Calculated properties

According to DFT-HSE06, a (11-20)-oriented ZnAl4As4Se surface in R3m (film 6.0 angstroms in thickness) has an ionization energy of 5.76 eV.